{"compound": "Ba₃Sr₅Ca₂Zn₂", "space_group": "#44", "method": "DFT-r2SCAN", "transverse speed of sound in a polycrystal [km/s]": 1.631, "elastic Debye temperature [K]": 149.7}
{"compound": "CrIr₃Ru₂", "space_group": "#38", "method": "MACE-MPA-0 (machine-learned potential)", "transverse speed of sound in a polycrystal [km/s]": 3.473, "elastic Debye temperature [K]": 478.7}
{"compound": "MnCr₂Co₆Ge₃", "space_group": "#12", "method": "PET-OMat-S (machine-learned potential)", "transverse speed of sound in a polycrystal [km/s]": 3.100, "elastic Debye temperature [K]": 452.6}
{"compound": "Ag₄Fe₂Sn₂Se₇S", "space_group": "#6", "method": "PET-OMat-S (machine-learned potential)", "remark": "not the ground state", "transverse speed of sound in a polycrystal [km/s]": 1.580, "elastic Debye temperature [K]": 178.0}
{"compound": "Mg₃ZnV₂O₈", "space_group": "#166", "method": "MACE-MPA-0 (machine-learned potential)", "transverse speed of sound in a polycrystal [km/s]": 4.051, "elastic Debye temperature [K]": 608.6}
{"compound": "Ti₄CuPt₃Al₈", "space_group": "#139", "method": "MACE-MPA-0 (machine-learned potential)", "transverse speed of sound in a polycrystal [km/s]": 3.002, "elastic Debye temperature [K]": 404.0}
{"compound": "Li₄Mg₄Bi₃As", "space_group": "#215", "method": "PET-OMAD-S (machine-learned potential)", "transverse speed of sound in a polycrystal [km/s]": 2.243, "elastic Debye temperature [K]": 256.3}
{"compound": "Cd₂Be₄Se₅S", "space_group": "#1", "method": "PET-OMAD-S (machine-learned potential)", "transverse speed of sound in a polycrystal [km/s]": 2.663, "elastic Debye temperature [K]": 328.5}
{"compound": "LaPtNi₃Pd", "space_group": "#74", "method": "DFT-PBEsol", "transverse speed of sound in a polycrystal [km/s]": 2.481, "elastic Debye temperature [K]": 332.1}
{"compound": "FeNbGe₂", "space_group": "#129", "method": "DFT-PBEsol", "transverse speed of sound in a polycrystal [km/s]": 3.206, "elastic Debye temperature [K]": 432.5}
{"compound": "Ra₂Bi₃SbO₁₂", "space_group": "#5", "method": "PET-MAD-S 1.6 (machine-learned potential)", "transverse speed of sound in a polycrystal [km/s]": 2.318, "elastic Debye temperature [K]": 296.3}
{"compound": "PdPtCuAl", "space_group": "#69", "method": "DFT-r2SCAN", "transverse speed of sound in a polycrystal [km/s]": 2.355, "elastic Debye temperature [K]": 329.7}
{"compound": "RbKCl₄", "space_group": "#2", "method": "PET-MAD-S 1.6 (machine-learned potential)", "transverse speed of sound in a polycrystal [km/s]": 1.538, "elastic Debye temperature [K]": 158.2}
{"compound": "Ca₈Cu₃Ni", "space_group": "#6", "method": "PET-OMat-S (machine-learned potential)", "transverse speed of sound in a polycrystal [km/s]": 2.123, "elastic Debye temperature [K]": 228.0}
{"compound": "Ta₃NbW₈", "space_group": "#8", "method": "DFT-r2SCAN", "transverse speed of sound in a polycrystal [km/s]": 2.673, "elastic Debye temperature [K]": 349.2}
{"compound": "W₆Mo₃Cr₃C₇N₅", "space_group": "#1", "method": "PET-OMat-S (machine-learned potential)", "transverse speed of sound in a polycrystal [km/s]": 4.403, "elastic Debye temperature [K]": 676.4}